ordered Si0.5Ge0.5O2 (C2221) | PBE0 | calculated energy gap: 7.08 eV
InGa3Al2N6 (P3m1), Ge substituting for N (Ge_N) (next to 3 Ga and 1 In), substitution level 1/18 | GGA-PBEsol (remark: doubtful) | total spin magnetic moment of the cell: 0.119 μ_B | largest on-site spin moment: 0.030 μ_B
Ga2AlN3 (P3m1), (11-20) surface, 9.5 Å film | PBE0@PBE | electron affinity (EA): 3.14 eV
PdNi2 (C2/c), (001) surface, 10.5 Å film | GGA-PBEsol | average nearest-neighbor distance: 2.495 angstrom | z_max − z_min of the slab's atomic positions: 8.517 angstrom | shortest interatomic contact: 2.473 angstrom
ordered AlAs0.8Sb0.2(100) surface (I-4m2), 4.1 Å slab | HSE | calculated energy gap: 2.06 eV
MoSi4C5 (P3m1), Ga substituting for Si (Ga_Si) (site 4 of 4), substitution level 1/16 | SevenNet-l3i5 (machine-learned potential) | substitution energy: 1.43 eV
red copper oxide (Cu2O) (Pn-3m), F substituting for O (F_O), substitution level 1/8 | GGA-PBE | cell length a: 4.368 angstrom | average bond length at the dopant site (4 nearest neighbors): 2.045 angstrom | ΔV_atom/V_atom: 3.027 %
YSc2In2N5(100) surface (C2/m), 14.0 Å slab | GGA-PBE (remark: doubtful: it includes the strain energy of another functional's geometry) | γ_surf: 2.17 J/m2